Q: What does PBE0-D3(BJ) on r2SCAN+rVV10 geometries give for the reaction Al-O + H2O → Al-OH + H-O of one molecule with one Al-O bond in amorphous Al2SiO5 (at one 1.81 Å bond picked as typical, with the attacked Al bonded to 4 O, and the leaving O to 3 Al at angles of 110° and 115° to the bond) (remark: barely checked against measurements; a learned potential made the glass; other bonds change too; probably about 0.2 eV too low, to judge by coupled cluster on molecules; the search is unsure in glasses with a metal; the attacked bond doesn't fully break)?
A: The saddle-point energy (isolated molecule + pristine glass taken as zero) is 1.71 eV.

Q: What does HISS give for an N(Si)2 dangling-bond defect near the Si(001)/Si$_{3}$N$_{4}$ interface (0.4 Å into the Si from interface 1, total charge 0, reaction: N• + H2 → N-H + H) (remark: one path at one site in one model; the released atom ends up bonded, not free; the reactants have a lower arrangement; not checked against measurements)?
A: The E$_{IS}$ relative to neutral DB + H$_{2}$(g) is 0.72 eV.

Q: What does r2SCAN+rVV10 give for antipolar orthorhombic HfO$_{2}$ (space group Pbca) in which aluminum substitutes for 12.5% of the cations and fluorine for 6.25% of the anions (cell and ions relaxed to zero stress, single Hf$_{28}$Al$_{4}$O$_{60}$F$_{4}$ SQS cell)?
A: The effective coordination number of fluorine is 2.4 and the mean bond length around F is 2.186 Å.

Task: estimate the DD-PBE0 on HSE06 geometries result for Mg on Si's site next to O on N's site in beta-Si3N4 (space group P63/m) (charge 0, spin 1/2, on the N site with 3 Si at a mean 1.74 Å, about C1 symmetry, nucleus: Mg with 3 N at 1.91 to 2.00 Å and 1 O at 1.96 Å, part of the defect, 2.0 Å from the atom with the most spin).
Answer: spin density integrated over the atom's Voronoi cell -0.001 electrons

Q: What does LC-ωPBE-D3(BJ)/SMD//B3LYP-D4 give for the aqueous-phase hydrolysis of the Y-O linkage by H$_{3}$O⁺ in the Y(OH)$_{2}$(H$_{2}$O)-OY(OH)$_{2}$(H$_{2}$O) cluster representing Y$_{2}$O$_{3}$ (3 extra explicit H2O, [etchant] = 1 M, hydrolysis pathway) (remark: this method missed its lab check; includes the metal's uptake of water; the metal may hold too few waters; forms with a further bridge, which can be much lower, were left out)?
A: The reactant-complex free energy at 25 °C, referenced to the free reactants is -114.8 kJ mol⁻¹, the ΔG‡ (Y–O cleavage, 25 °C, vs. separated reactants) is -62.1 kJ mol⁻¹ and the Gibbs free energy of the product complex relative to the separated reactants at 25 °C is -78.4 kJ mol⁻¹.

Q: What does B3LYP-D4/C-PCM give for the first intermediate in the aqueous cleavage of the Si-O bond of Si(C3H7)(OH)2-OSiH3 (a cluster model of a low-k film or a silane's monolayer) by HF (3 further explicit waters, etchant at 1 mol/L, associative path; at this point: adduct)?
A: The r(Si–O_leaving) is 1.823 Å, the length of the new Si-F bond is 1.768 Å and the angle θ between the newly formed bond and the bond to the leaving group (LG) is 174 °.

Q: What does RPBE ΔSCF on r2SCAN+rVV10 geometries give for a C atom (bonded to H and 2 C; one of 2 alike) of gaseous 1,3-butadiene (isolated, in vacuum)?
A: The C 1s binding energy (referenced to the vacuum level, calibrated to one measured line) is 290.72 eV and the C 1s binding energy shift relative to C bonded to 4 H in gas-phase CH$_{4}$ is -0.12 eV.

Task: estimate the r2SCAN+rVV10//rev-vdW-DF2 result for the reaction CHOH* → CH* + OH* on Co(0001) (remark: not checked against measurements).
Answer: reaction energy with each species adsorbed separately -1.18 eV